Computed values

A film, in (110) orientation, of YMnAu₄ (around 8 angstroms thick, outermost gold swapped out for palladium) was studied in PBEsol, where its vacuum work function equals 4.00 eV.
Pt₂CuZn (100) (I4/mmm, No. 139) (4.0 Å thick layer) was studied in r2SCAN, where its vacuum work function equals 5.20 eV.
A film, in (101̄1) orientation, of PtAg₂ (slab thickness ca. 11 Å, Miller indices {511} in the underlying cubic lattice, Pd substitution at the outermost Ag positions) was studied in HSE06, where its vacuum work function equals 5.03 eV.
Within MS-B86bl, the (110) surface of NbV5W4 (P4/mmm) (8.6 Å film) is found to have a vacuum work function of 4.64 eV.
Within r2SCAN, Sr₃Ga₄ (010) (Immm, No. 71) (7.1 Å thick layer) is found to have a vacuum work function of 3.22 eV.
Within rev-vdW-DF2, Pd₇SnGe₂ (100) (I4/mmm, No. 139) (8.0 Å thick layer) is found to have a vacuum work function of 4.78 eV.
Within HSE06, Ta₄C₂SbAs (112̄0) (P6̄m2, No. 187) (8.3 Å thick layer) is found to have a vacuum work function of 4.32 eV.
Within HSEsol, Pd₈InGa₂ (001) (Immm, No. 71) (6.1 Å thick layer) is found to have a vacuum work function of 4.98 eV.
La₅Ga₂ (001) (C2/c, No. 15) (13.0 Å thick layer) was studied in PBEsol, where its vacuum work function equals 3.15 eV.
Ti₆MoCo₅ (010) (Cmmm, No. 65) (6.3 Å thick layer) was studied in r2SCAN, where its vacuum work function equals 4.32 eV.
Within PBEsol, tetragonal SrNbO₃ (100) (11.3 Å thick layer) is found to have a vacuum work function of 2.76 eV.
PtAuAg₂ (110) (Pmm2, No. 25) (6.9 Å thick layer) was studied in r2SCAN (remark: doubtful: the k-mesh, or the interpolation on it, may be too coarse), where its vacuum work function equals 4.91 eV.
Within optB88-vdW, a two-dimensional structure of Ta₂Mo₃S₁₀ is found to have a vacuum work function of 6.11 eV.
A film, in (100) orientation, of Fe₃Ir₈ (slab thickness ca. 8 Å, Miller indices {510} in the underlying cubic lattice, Co substitution at the outermost Ir positions) was studied in PBEsol, where its vacuum work function equals 4.99 eV.
Within PBEsol, fluorite-type TiH₂ (111) (15.2 Å thick layer) is found to have a vacuum work function of 4.26 eV.
Within MS-B86bl, MgAl₂B₆ (101̄0) (P6/mmm, No. 191) (9.1 Å thick layer) (remark: doubtful) is found to have a vacuum work function of 4.95 eV.
SnTe₅ (100) (P2/m, No. 10) (11.0 Å thick layer) was studied in LDA, where its vacuum work function equals 5.33 eV.
La₆SbTe₃S₂ (010) (C2/m, No. 12) (19.6 Å thick layer) was studied in HSE06, where its vacuum work function equals 2.35 eV.
Within HSE06, the (100) surface of ZrPd3 (I4/mmm) (7.9 Å film) is found to have a vacuum work function of 4.08 eV.
Within optB86b-vdW, CrWCN (112̄0) (P3m1, No. 156) (4.2 Å thick layer) is found to have a vacuum work function of 4.66 eV.
Within HSE06, SrPd₂ZnAl (100) (I4̄m2, No. 119) (4.2 Å thick layer) is found to have a vacuum work function of 3.39 eV.
Within r2SCAN, PtPdSi₂ (010) (P2₁/m, No. 11) (3.6 Å thick layer) is found to have a vacuum work function of 5.06 eV.
Within PBEsol, BaPt (112̄0) (P6₃/mmc, No. 194) (5.0 Å thick layer) (remark: doubtful) is found to have a vacuum work function of 0.16 eV.
The (100) surface of TiCu2 (Cmcm) (7.9 Å film) was studied in HSE06, where its vacuum work function equals 4.90 eV.
The (11-20) surface of HfV3C4 (R-3m) (7.5 Å film) was studied in PBEsol, where its vacuum work function equals 3.95 eV.
Within LDA, BeHfSi (112̄0) (P6₃/mmc, No. 194) (3.7 Å thick layer) is found to have a vacuum work function of 4.48 eV.
TiVAl₂ (110) (P4/mmm, No. 123) (9.6 Å thick layer) was studied in WC, where its vacuum work function equals 4.17 eV.
LaFe₂Si (112̄0) (R3̄m, No. 166) (6.1 Å thick layer) was studied in r2SCAN, where its vacuum work function equals 3.66 eV.
The (010) surface of Fe2C (Pbcm) (9.7 Å film) was studied in HSE06, where its vacuum work function equals 4.59 eV.
LuNiAl₂ (001) (Cmcm, No. 63) (13.5 Å thick layer) was studied in HSE06, where its vacuum work function equals 4.00 eV.
Within r2SCAN, the (100) surface of Sc2Pd2Ag (P4/mbm) (14.7 Å film) is found to have a vacuum work function of 3.43 eV.
ordered CoGa₀.₈Al₀.₂ (110) (P4/mmm, No. 123) (4.0 Å thick layer) was studied in HSEsol (remark: doubtful), where its vacuum work function equals 4.43 eV.